Computed values

1. AgGaI<sub>4</sub> [No. 82]: r²SCAN formation energy per atom -0.7 eV atom⁻¹
2. BeCd<sub>4</sub>Se<sub>2</sub>Te<sub>3</sub> [No. 8]: vdW-DF3-opt1 formation energy per atom -0.4 eV atom⁻¹
3. Y<sub>2</sub>MnCo<sub>2</sub> [No. 71]: LDA (remark: doubtful: it includes the strain energy of another functional's geometry) formation energy per atom -0.1 eV atom⁻¹
4. CsCl3 [R-3m]: r²SCAN formation energy per atom -1.2 eV atom⁻¹
5. PbZn<sub>3</sub>Te<sub>2</sub>Se<sub>2</sub> [No. 35]: OFR2 formation energy per atom -0.5 eV atom⁻¹
6. HfRhPtGa [No. 119]: HSE formation energy per atom -1.1 eV atom⁻¹
7. PdPt<sub>2</sub>In<sub>3</sub> [No. 164]: PET-OMAD-S (machine-learned potential) formation energy per atom -0.4 eV atom⁻¹
8. Mg4Pt3AuAlGa [P1]: GGA-PBEsol formation energy per atom -0.7 eV atom⁻¹
9. InGa3AlSb5 [R3m]: GGA-PBEsol formation energy per atom -0.1 eV atom⁻¹
10. CsIrTe<sub>2</sub> [No. 164]: SevenNet-l3i5 (machine-learned potential) formation energy per atom -0.5 eV atom⁻¹
11. BaSrAg2Zn2 [P-3m1]: r2SCAN+SOC formation energy per atom -0.3 eV atom⁻¹
12. Mg<sub>4</sub>PtAu<sub>3</sub>Ga<sub>2</sub> [No. 5]: r²SCAN formation energy per atom -0.5 eV atom⁻¹
13. BaScCuSe3 [Cmcm]: r²SCAN formation energy per atom -1.7 eV atom⁻¹
14. NbV<sub>2</sub>C<sub>2</sub> [No. 166]: r2SCAN+SOC formation energy per atom -0.6 eV atom⁻¹
15. HfPtGa [No. 194]: BEEF-vdW formation energy per atom -0.8 eV atom⁻¹
16. ZnAlAsSe [R3m]: PBEsol+D3 formation energy per atom -0.6 eV atom⁻¹
17. Ba<sub>3</sub>Sc<sub>4</sub>O<sub>9</sub> [No. 148]: r2SCAN+D3(BJ) (remark: doubtful: it includes the strain energy of another functional's geometry) formation energy per atom -3.6 eV atom⁻¹
18. YMo<sub>2</sub>Al<sub>4</sub> [No. 139]: r²SCAN formation energy per atom -0.4 eV atom⁻¹
19. AgTaPt<sub>2</sub> [No. 25]: r2SCAN-L formation energy per atom -0.3 eV atom⁻¹
20. ordered W<sub>0.5</sub>Mo<sub>0.5</sub>Te<sub>1.25</sub>S<sub>0.25</sub>Se<sub>0.5</sub> [No. 6]: rVV10 (remark: doubtful: it relaxed to a cell whose proportions differ from the given one's by over 8%) formation energy per atom -0.3 eV atom⁻¹
21. YLuHgO<sub>2</sub> [No. 107]: MACE-MPA-0 (machine-learned potential) (remark: doubtful: it relaxed to a cell whose proportions differ from the given one's by over 8%) formation energy per atom -2.6 eV atom⁻¹
22. Na2BaSiS4 [I-42m]: vdW-DF-C09 formation energy per atom -1.5 eV atom⁻¹
23. AgCu<sub>4</sub>Sn [No. 216]: vdW-DF-cx formation energy per atom 0.0 eV atom⁻¹
24. Rb<sub>2</sub>PdCuF<sub>6</sub> [No. 225]: r²SCAN formation energy per atom -2.2 eV atom⁻¹
25. CaAl2Te2Se2 [Pnc2]: LDA (remark: doubtful: it includes the strain energy of another functional's geometry) formation energy per atom -1.0 eV atom⁻¹
26. Ti<sub>2</sub>SiN [No. 166]: RPA@r2SCAN formation energy per atom -1.1 eV atom⁻¹
27. LiAgAl<sub>2</sub>Te<sub>4</sub> [No. 82]: LDA formation energy per atom -0.5 eV atom⁻¹
28. Li<sub>4</sub>Ag<sub>3</sub>AuS<sub>4</sub> [No. 12]: GGA-PBEsol formation energy per atom -0.7 eV atom⁻¹
29. ordered Sn<sub>0.8</sub>Ge<sub>0.2</sub>S [No. 166]: MACE-MPA-0 (machine-learned potential) formation energy per atom -0.4 eV atom⁻¹
30. lutetium orthovanadate [No. 63]: GGA-PBEsol formation energy per atom -3.0 eV atom⁻¹
31. SnZn<sub>4</sub>SSe<sub>4</sub> [No. 160]: LDA (remark: doubtful: it includes the strain energy of another functional's geometry) formation energy per atom -0.5 eV atom⁻¹
32. NbV<sub>4</sub>Ge [No. 65]: OFR2 (remark: doubtful: it includes the strain energy of another functional's geometry) formation energy per atom -0.1 eV atom⁻¹